At the PBEsol level, MgZnO₂ (R3̄m, rhombohedral) shows an energy difference ΔE with respect to the Pm phase of -1.70 meV per atom.